At the ωB97X-D3(BJ) level, gaseous GeMe3(iPr) (name: isopropyltrimethylgermane) shows a Hirshfeld charge of the germanium atom of 0.39 e, a q_Hirshfeld per Me ligand of -0.10 e and a Hirshfeld (stockholder) charge of the propan-2-yl group of -0.09 e. At the scalar-relativistic r2SCAN level, a single gas-phase pair of neutral Na and Tl atoms (lowest of the calculated electronic states) shows an E(HOMO) at a distance of 2 Å of -3.41 eV, an E(HOMO) at a distance of 2.2 Å of -3.21 eV, an E(HOMO) at a distance of 2.4 Å of -3.05 eV, an E(HOMO) at a distance of 2.6 Å of -2.91 eV and an E(HOMO) at a distance of 2.8 Å of -2.80 eV. According to ωB97M-V//ωB97X-D3(BJ), the gas-phase electron collision with CHF=CH that yields a singly charged atomic hydrogen cation, neutral CHFC and 2 free electrons (parent molecule: 2-fluorovinyl radical) (remark: not checked against measurements) has a 0 K thermochemical limit for the reaction of 17.40 eV. At the r²SCAN level, an O atom (bonded to 2 In and 1 Ga; 2.83 Å from the defect) at an O vacancy (charge 0; the missing O was bonded to 1 In and 2 Ga; nearest metals In at 1.5 Å, Ga at 1.7 Å, Ga at 2.8 Å, Zn at 3.2 Å and Zn at 3.3 Å) in amorphous indium gallium zinc oxide with an atomic ratio of In:Ga:Zn = 2:1:1 (remark: such values missed their lab check; a learned potential made the glass) shows a ¹⁷O NMR quadrupolar coupling parameter C_Q of -3.94 MHz and a quadrupolar asymmetry of 0.75. At the HSE06 on r2SCAN+rVV10 geometries level, Al0.75Sc0.25N:Ga (16.7 cat%), layered hexagonal structure with the layers fixed flat (epitaxially strained to the (0001) plane of the wurtzite phase at +1% biaxial strain, single Al28Sc12Ga8N48 SQS) (remark: not checked against measurements) shows an energy relative to the wurtzite film of 267.1 meV per formula unit. At the rev-vdW-DF2 on r2SCAN+rVV10 geometries level, one triplet O2 molecule in amorphous C96H54 (a-C:H, [H] = 36 at.%) (remark: not checked against measurements; the glass is a bond-switching model; the search can miss sites where the gas takes an electron or reacts; in some cells a lower path may be missing, or another electronic state may be lower, or the top is approximate, as no saddle converged) shows a median of E_TS − E_gas for permeation over 5 cells (TS: highest point of the easiest path through the glass, gas: free-gas reference state) of 1.27 eV and a median migration energy E_m of 5 model cells (deepest site to the peak of the lowest-barrier path across the glass) of 1.40 eV. According to r2SCAN + T-matrix and Boltzmann transport, Ni in an interstitial position (Ni_i) in AlAs (neutral, defect concentration 1 × 10²⁰ cm⁻³) (remark: this method missed its lab check) has a decrease in the lattice contribution to the thermal conductivity at 300 K of 63 % and an added lattice thermal resistivity Δ(1/κ_L) at 300 K of 17 m K/kW. At the transition-state theory on r2SCAN+rVV10 level, one H2 molecule in a-Si2N2O (one cell's permeation bottleneck, inside a 5 Si/4 N/1 O ring, center 1.87 Å from the nearest original glass atom position, tightest contact 1.93 Å from H to N) (remark: not checked against measurements; a learned potential made the glass; uncertain by an order of magnitude or more; a real film may be far more permeable) shows a log10 permeability coefficient (mol m⁻¹ s⁻¹ Pa⁻¹) for that cell at 25 °C, dilute gas of -44.3, a log10 permeability coefficient (mol m⁻¹ s⁻¹ Pa⁻¹) for that cell at 200 °C, dilute gas of -33.0, a log10 permeability coefficient (mol m⁻¹ s⁻¹ Pa⁻¹) for that cell at 400 °C, dilute gas of -27.3 and a log10 permeability coefficient (mol m⁻¹ s⁻¹ Pa⁻¹) for that cell at 900 °C, dilute gas of -21.4. According to r2SCAN-D4//PBE0-D3(BJ), the gas-phase reaction HfCl2(OH)2 → HfCl(OH)2 + Cl (remark: not checked against measurements) has a bond-breaking enthalpy at 298 K of 510.9 kJ/mol. According to RPBE//rev-vdW-DF2, CH2NCH adsorbed on the N termination of epsilon-TaN(10-11) (remark: the same calculation in rev-vdW-DF2 missed its lab check) has an E_f [CH4(g)/NH3(g)/H2(g) reference] of 1.82 eV. At the r²SCAN level, Al in an interstitial position (Al_i) in paratellurite (TeO2) shows a net atomic charge of Al from Bader analysis, defect charge state +3 of 2.57 e and a net atomic charge of Al from Bader analysis, defect charge state +1 of 2.57 e. At the PBEsol level, wurtzite GaN containing 8.33 at.% indium relative to total cations ((0001)-oriented film at +3% biaxial strain, single Ga44In4N48 special quasirandom structure, monodomain) (remark: not checked against measurements) shows a piezoelectric modulus e33 of 1.17 C/m2, a piezoelectric modulus e31 of -0.16 C/m2, a piezoelectric modulus e15 of -0.15 C/m2 and an e31,f piezoelectric coefficient of a substrate-clamped film of -0.47 C/m2.